Computed values

According to DFT (r2SCAN), rhombohedral AgPuF6 (space group R-3, #148) has a closest Pu–F contact distance of 2.08 Å and a closest Ag–F contact distance of 2.35 Å.
At the r2SCAN + spin-orbit coupling level, tetragonal Th2N2Po (space group I4/mmm, #139) shows a spin-orbit-induced spin splitting in the valence band of 0.00 meV, a linear-in-k valence-band spin-splitting parameter of 0.00 eV Å, a spin splitting ΔCB of 0.00 meV and a coefficient α of the linear-in-k spin splitting in the conduction band of 0.00 eV Å.
According to DFT (r2SCAN), triclinic RbLi4NbO5 (space group P-1, #2) has an electron effective mass of 5.00 m_e.
At the DFT (r2SCAN) level, Ba2Ga3Ge (space group Pmm2) shows an E_form of -0.63 eV per atom.
According to r2SCAN+rVV10, monoclinic SrCaLa2Se4 (space group P2/m, #10) has a σ_abs/V for a small spherical nanoparticle in water at λ = 400–700 nm of 10 μm²/μm³ and a σ_abs/V for a small spherical nanoparticle in water at λ = 700–1350 nm of 27 μm²/μm³.
According to DFT (r2SCAN), monoclinic AgPu(SO4)2 (space group C2/m, #12) has a Pu magnetic moment of 4.50 μB.
According to DFT (r2SCAN), rhombohedral Ca3Y5Se8 (space group R-3m, #166) (remark: metallic, and in good metals electrons carry most of the heat) has a B/G ratio of 1.63, a longitudinal sound velocity vL of 5.04 km/s, a S-wave velocity VS of 2.93 km/s, an average sound velocity of 3.25 km/s, a Debye temperature of 333 K and a minimum lattice thermal conductivity of 0.72 W/(m K).
At the r2SCAN+rVV10 level, rhombohedral Na2TlBiI6 (space group R3, #146) shows an occupation n_5p per I atom of 5.4 and a centre of gravity of the occupied I 5p states with respect to the top of the valence band of -1.61 eV.